Simulation summary

With ωB97M-V//ωB97X-D3(BJ), we obtain for the gas-phase oxidative addition Rh(CH2CHCH2)(CO)2 + Cl2 → Rh(CH2CHCH2)Cl2(CO)2 (remark: this method missed its lab check on transition metals' reaction enthalpies) a H(products) − H(reactants) at 298 K of -213.5 kJ/mol, a Gibbs free energy of reaction at 100 °C and 1 bar of -154.1 kJ/mol, a Gibbs free energy of reaction at 200 °C and 1 bar of -138.1 kJ/mol, a Gibbs free energy of reaction at 300 °C and 1 bar of -122.3 kJ/mol and a Gibbs free energy of reaction at 400 °C and 1 bar of -106.7 kJ/mol.

With PBE0-D3(BJ)//ωB97X-D3(BJ), we obtain for the gas-phase abstraction Ru(MeCp)2 + CH3 → Ru(cyclo[C(CH2)CHCHCHCH])(MeCp) + CH4 (remark: the same calculation in ωB97M-V missed its lab check on transition metals' reaction enthalpies) a H(products) − H(reactants) at 298 K of -52.2 kJ/mol.

Calculations on the gas-phase insertion SiCl(CH3)3 + SiHCl → CH3Si(CH3)2SiHCl2 with PW6B95-D3(BJ)//ωB97X-D3(BJ) yield a H(products) − H(reactants) at 298 K of -174.2 kJ/mol.

With PW6B95-D3(BJ)//ωB97X-D3(BJ), we obtain for Al(CH3)2Cl + CH3C(O)OH → Al(CH3C(O)O)(CH3)2 + HCl (protonolysis, gas phase) a H(products) − H(reactants) at 298 K of -47.8 kJ/mol.

Calculations on the formation of SiHCl2SiHCl2 from SiHCl3 and SiHCl via gas-phase insertion with ωB97M-V//ωB97X-D3(BJ) yield a H(products) − H(reactants) at 298 K of -170.8 kJ/mol, a Gibbs free energy of reaction at 100 °C and 1 bar of -108.7 kJ/mol, a Gibbs free energy of reaction at 200 °C and 1 bar of -91.2 kJ/mol, a Gibbs free energy of reaction at 300 °C and 1 bar of -73.7 kJ/mol and a Gibbs free energy of reaction at 400 °C and 1 bar of -56.3 kJ/mol.

Calculations on Al(C2H5)3 + CH3C(O)OH → Al(CH3C(O)O)(C2H5)2 + C2H6 (protonolysis, gas phase) with PBE0-D3(BJ)//ωB97X-D3(BJ) yield a H(products) − H(reactants) at 298 K of -225.7 kJ/mol.

With CCSD(T)//ωB97X-D3(BJ), we obtain for the formation of Nb(SiF2CH3)(CH3)2Cl2 from Nb(CH3)3Cl2 and SiF2 via gas-phase insertion (remark: the same calculation in ωB97M-V missed its lab check on transition metals' reaction enthalpies) a H(products) − H(reactants) at 298 K of -162.1 kJ/mol.

Calculations on the gas-phase silylation Ta((CH3)3CN)(N(CH3)2)3 + SiHCl3 → Ta((CH3)3CN)(N(CH3)2)2(SiCl3) + HN(CH3)2 with ωB97M-V//ωB97X-D3(BJ) (remark: not checked against measurements) yield a H(products) − H(reactants) at 298 K of 45.8 kJ/mol, a Gibbs free energy of reaction at 100 °C and 1 bar of 38.6 kJ/mol, a Gibbs free energy of reaction at 200 °C and 1 bar of 37.7 kJ/mol, a Gibbs free energy of reaction at 300 °C and 1 bar of 37.1 kJ/mol and a Gibbs free energy of reaction at 400 °C and 1 bar of 36.7 kJ/mol.